DFT results

With BEEF-vdW, we obtain for K2Mg(CO3)2 [R-3m] a volume of 12.9 A^3/atom.

With rev-vdW-DF2, Reuss's bound, as under hydrostatic pressure, we obtain for Li2B4O7 [I41cd] a compression modulus of 36 GPa.